r2SCAN meta-GGA gives a carbon interstitial defect in α-Al2O3 (No. 167) (q = +4) (remark: metastable, as the same atoms form a lower defect) a net Bader charge of one oxygen atom located 3.0 Å from the centre of the defect of -1.67 e and an O Bader charge averaged over 4 atoms located 3.1 Å from the center of the defect of -1.67 e.

r2SCAN on r2SCAN+rVV10 geometries gives an O atom (in Br2HHfO; bonded to H and Hf) of the adsorbed product of the step O-HfBr3* + H2O → O-HfBr2(OH)* + HBr (earlier: HfBr4 binds at O-H and loses Br as HBr) on surface-hydroxylated m-HfO2(-111) (2.3 OH_t and 2.3 OH_br per nm²) (coverage 0.76 × 10¹⁴ cm⁻²) (remark: the product may have lower forms) an O Bader charge (ground state) of -1.28 e, a q_Bader(O) with the core hole (hole charge included) of -0.77 e and a ΔN_Bader of the adsorbate (core-hole state minus ground state, overestimates charge transfer) of 0.26.

r2SCAN meta-GGA predicts that an oxygen self-interstitial complexed with an arsenic atom occupying a silicon lattice site in low quartz (SiO2) (charge -1, atom: O with 1 Si at 1.70 Å and 1 As at 1.79 Å, part of the defect) has a net Bader charge on O in the ground state of -1.37 e and a Bader charge difference Δq of O (defective minus pristine crystal) of 0.25 e.

r2SCAN on r2SCAN+rVV10 geometries predicts that a surface O atom (bonded to Ga and In, and to Si of the adsorbate; 0.1 Å below the adsorbate-free surface's top heavy atom) beside intact adsorbed trisilylamine on pristine surface of amorphous InGaZnO4 (coverage 0.86 × 10¹⁴ cm⁻²) (remark: one small patch, and a learned potential made the glass; at best metastable, as a reacted form is lower) has an O Bader charge (ground state) of -1.38 e and a q_Bader(O) with the core hole (hole charge included) of -0.85 e.